HSE06 gives a cadmium-for-indium substitution in tetragonal Ti3Ir4In (P4/mmm, #123) (1-in-4 replacement) a density of states within about 0.4 eV of the Fermi level of 0.374 states/eV per atom.
rev-vdW-DF2 gives I substituting for Te in Nb3Te2 (I4/mmm) (1 in 10) a density of states within about 0.4 eV of the Fermi level of 0.573 states/eV per atom.
r2SCAN predicts that Cd substituting for Mg (next to 10 Al and 2 Mg) in Mg3Al13 (Amm2) (1 in 6) has a density of states within about 0.4 eV of the Fermi level of 0.324 states/eV per atom.
PBEsol predicts that an iron-for-vanadium substitution (site 1 of 7) in orthorhombic V15Mn (Cmmm, #65) (1-in-30 replacement) has a density of states within about 0.4 eV of the Fermi level of 1.368 states/eV per atom.
WC predicts that monoclinic HfTi2Ni2Si3 (Pm, #6) has a density of states within about 0.4 eV of the Fermi level of 0.829 states/eV per atom.
HSE06 gives Sb substituting for Nb (site 2 of 2) in Zr3TaNb2N6 (P3m1) (1 in 8) a density of states within about 0.4 eV of the Fermi level of 0.259 states/eV per atom.
OFR2 predicts that a neutral vacant silver site in monoclinic SrLa2Ag2Al7 (C2/m, #12) (36 atoms/cell) has a density of states within about 0.4 eV of the Fermi level of 0.464 states/eV per atom.
r2SCAN gives a cadmium-for-gallium substitution (site 1 of 3) in orthorhombic Y2AuZn3Ga4 (C222, #21) (1-in-12 replacement) a density of states within about 0.4 eV of the Fermi level of 0.306 states/eV per atom.
mBEEF predicts that YCu4Ga (Cmmm) has a density of states within about 0.4 eV of the Fermi level of 0.456 states/eV per atom.
SCAN gives hexagonal PdGaO2 (P63/mmc, #194) a density of states within about 0.4 eV of the Fermi level of 0.125 states/eV per atom.
HSE06 predicts that Mn substituting for Pd (4-fold site) in Pd6Ge2S (P-62m) (5.56% Mn) has a density of states within about 0.4 eV of the Fermi level of 0.326 states/eV per atom, a spin polarisation near the Fermi level of 1.72 %, a net spin moment of the cell of 3.897 μB and a largest spin moment on one atom of 4.168 μB.
PBEsol gives tetragonal LaPtBN (P4/nmm, #129) a density of states within about 0.4 eV of the Fermi level of 0.302 states/eV per atom.
HSE06 gives Sn substituting for As in CuGeAsTe (R3m) (1 in 7) a density of states within about 0.4 eV of the Fermi level of 0.180 states/eV per atom.
vdW-DF2 predicts that a nickel-for-iridium substitution in rhombohedral Sr2IrGe (R3m, #160) (dopant: Ni, 25%) has a density of states within about 0.4 eV of the Fermi level of 0.782 states/eV per atom.
PBEsol predicts that La8Bi2Sb3AsTe2 (P-1) has a density of states within about 0.4 eV of the Fermi level of 0.347 states/eV per atom and an energy of mixing from La4BiAs2Te and La4BiSb2Te in the P-1 structure of -0.659 meV/atom.
optPBE-vdW predicts that a neutral vacant zinc site (next to 2 Sc, 4 Y and 8 Zn) in tetragonal YScZn6 (P4/mmm, #123) (32 atoms/cell) has a density of states within about 0.4 eV of the Fermi level of 0.341 states/eV per atom.